DFT results

Calculations on Al0.75Sc0.25N in the NaCl (B1) structure containing 2.08% yttrium on the metal sites (zero external stress, random alloy modelled by one Al35Sc12YN48 SQS) with HSE06 on r2SCAN+rVV10 geometries (remark: not checked against measurements) yield a valence band top measured from that of the wurtzite phase, using anion alignment of 1.20 eV and a CBO with respect to the wurtzite phase (anion-aligned, positive if higher than in wurtzite) of -0.87 eV.
Calculations on gaseous Ni(PF3)2 (name: bis(trifluorophosphine)nickel) with binary-encounter-Bethe (BEB) theory on Hartree-Fock orbitals with an ωB97M-V threshold (remark: not checked against measurements; its ionization threshold is unsure; Hartree-Fock's electronic state may differ from DFT's) yield a total electron ionization cross section at 10 eV of 0.118 Å², a total electron ionization cross section at 12 eV of 0.359 Å², a total electron ionization cross section at 15 eV of 0.884 Å², a total electron ionization cross section at 20 eV of 2.03 Å², a total electron ionization cross section at 30 eV of 5.67 Å² and a total electron ionization cross section at 50 eV of 10.1 Å².
Calculations on RhSi (rhodium silicide) [Pnma, no. 62] with DFT (r2SCAN) yield an average Bader charge of Rh of -0.83 e and an average Bader charge of Si of 0.83 e.
Calculations on Co_4 on clean RuO2(110) (lowest-lying isomer found, unreacted with the support) with r2SCAN+rVV10 (remark: this method missed its lab check; the slab's magnetism may be an artefact; the reference is hcp Co, though this method puts fcc lower) yield a formation energy per atom with respect to bulk metal of 0.79 eV.
With optB88-vdW//rev-vdW-DF2, we obtain for the splitting of surface-bound CH2NCH2 into surface-bound CH2NCH and one hydrogen adatom on the molybdenum/silicon-terminated (110) face of tetragonal MoSi2 (remark: not checked against measurements) a surface reaction energy ΔE, each adsorbate in its own cell of 0.13 eV.
Calculations on the dissociation of adsorbed CH3CH2I into adsorbed CH2CH2I and H on Mo(110) with r2SCAN+rVV10//rev-vdW-DF2 (remark: the same calculation in rev-vdW-DF2 missed its lab check; the path may rise further; only an estimate, as no saddle converged; further bonds break past the saddle; the top lies below the separated reactants or products) yield an activation barrier relative to the adsorbed reactant of 0.03 eV and an apparent activation barrier, referenced to the gas-phase reactant of -1.52 eV.
Calculations on a complex of Cu at an interstitial site and a C atom occupying an O lattice site (Cu_i–C_O) in low quartz (silica) (charge +1, spin 1, about C1 symmetry, nucleus: C with 2 Si at 1.79 Å and 1 Cu at 1.90 Å, part of the defect and with the most spin) with hybrid DFT (HSE06) (remark: the ground state is unsure) yield an isotropic ¹³C hyperfine coupling constant of 62.0 MHz, a dipolar ¹³C hyperfine coupling constant T (A∥ = a_iso + 2T) of -25.9 MHz, a Voronoi spin population of the atom of 1.137 electrons, a site-projected net spin of s character (PAW sphere) of 0.037 electrons and an integrated p spin density inside the atomic PAW sphere of 0.555 electrons.
With r2SCAN+rVV10//rev-vdW-DF2, we obtain for SiH3CH2CHCH2* → CH2CHCH2* + SiH3* over the Si-terminated (011) facet of IrSi (b < a < c) (remark: the same calculation in rev-vdW-DF2 missed its lab check; it probably has a faster way to split) an apparent activation barrier, referenced to the gas-phase reactant of -0.21 eV.
Calculations on an In atom (neighbours O at 2.09, 2.11, 2.13, 2.16 and 2.27 Å; nearest metal Ga at 2.94 Å; 3.9 Å from the defect) at an O vacancy (charge +1; the missing O was bonded to 2 Ga and 1 Zn; nearest metals Ga at 1.5 Å, Ga at 1.6 Å, Zn at 3.0 Å, Zn at 3.1 Å and Zn at 3.5 Å) in amorphous In-Ga-Zn oxide (In:Ga:Zn = 1:3:6) with HSE06 on r2SCAN geometries (remark: not checked against measurements; a learned potential made the glass; this method's Ga and In couplings were 30 to 70% too small in two measured radicals; the isotropic part lacks core polarization; this form is never the stable one in HSE06) yield an isotropic ¹¹⁵In HFCC of 132 MHz, a principal value of A(¹¹⁵In) with the smallest magnitude of 129 MHz, a principal value of A(¹¹⁵In) with the second-largest magnitude of 129 MHz and a strongest principal hyperfine coupling to the indium-115 nucleus of 137 MHz.
With ωB97M-V//ωB97X-D3(BJ), we obtain for gaseous CF2=CH⁺ (triplet, cation of: 2,2-difluorovinyl radical) (remark: a ground state's spin is unsure) a singlet–triplet splitting ΔEST (singlet minus triplet, no ZPE) of 0.14 eV.
Calculations on a missing Ge atom (v_Ge) in rutile germanium dioxide (charge 0, spin 1, about Cs symmetry, nucleus: Ge with 6 O at 1.78 to 2.13 Å, 2.83 Å from the atom with the most spin) with PBEsol on HSE06 geometries (remark: a lower, rearranged state exists; the state is in doubt; the ground state is unsure; the isotropic part lacks core polarization) yield a ⁷³Ge isotropic HF parameter a of -2.80 MHz and a uniaxial part (A∥ − A_iso)/2 of the Ge-73 hyperfine tensor of -0.61 MHz.
With RPBE, we obtain for an O dangling bond with a single Hf back neighbor near the interface of an amorphous HfO2 film on monolayer WSe2 (1.2 Å into the amorphous HfO2 from interface 1, total charge 0, reaction: O-H + H′2 → O-H′ + HH′) (remark: one path at one site in one model; more than one step, with one saddle converged; not checked against measurements) a relative energy of the transition structure (zero: neutral passivated defect alone + gaseous H2) of 1.29 eV.